DFT results

Q: What does HSE06 on r²SCAN geometries give for interstitial H at the perfect screw dislocation in elemental silicon [Fd-3m] (Burgers vector 1/2⟨110⟩, line along ⟨110⟩, core structure: glide set, reconstructed with a double period, one defect per 15.4 Å of line) (remark: the same calculation in r2SCAN missed its lab check)?
A: The binding energy to the dislocation (positive if they attract, charge +1) is 0.78 eV.

Task: estimate the HSE06 on r²SCAN geometries result for O on As's site at the Ga core of the 30° Shockley partial in GaAs [F-43m] (Burgers vector 1/6⟨112⟩, line along ⟨110⟩, glide plane (111), core structure: glide set, with its core atoms paired along the line, one defect per 16.0 Å of line) (remark: the same calculation in r2SCAN missed its lab check in Si; includes the potential of a charged line, which depends on the cell).
Answer: binding energy to the dislocation (positive if they attract, charge +1) 0.98 eV and binding energy to the dislocation (positive if they attract, charge -1) 0.80 eV

Task: estimate the DFT (r2SCAN) result for H interstitial at the Si-core 90° basal Shockley partial dislocation in carborundum [P6_3mc] (4H polytype, Burgers vector 1/3⟨1-100⟩, line along ⟨11-20⟩, glide plane (0001), core structure: glide set, with the single-period reconstruction, one defect per 12.3 Å of line) (remark: this method missed its lab check in Si; the clean core has a lower form, which was corrected for).
Answer: binding energy to the dislocation (positive if they attract, Fermi level 0.51 eV above the valence band) 1.52 eV and binding energy to the dislocation (positive if they attract, Fermi level 2.07 eV above the valence band) 1.21 eV

Q: What does RPBE on PBEsol geometries give for the N interstitial at a ⟨100⟩ edge dislocation in molybdenum [Im-3m] (b = ⟨100⟩, line direction ⟨011⟩, slip plane (011), defect spacing of 8.9 Å along the line) (remark: the same calculation in r2SCAN missed its lab check in other metals)?
A: The binding energy to the dislocation (positive if they attract) is 2.41 eV.

Task: estimate the dielectric-dependent r²SCAN hybrid on r²SCAN geometries result for H substituting for N at a c-type threading screw dislocation (TSD) in gallium mononitride [P6_3mc] (b = [0001], u = [0001], lowest-energy core of those found, linear defect density 1/(10.4 Å)) (remark: the same calculation in r2SCAN missed its lab check in Si).
Answer: binding energy to the dislocation (positive if they attract, Fermi level at mid-gap, charge +1 at the core and +2 in the bulk) 4.62 eV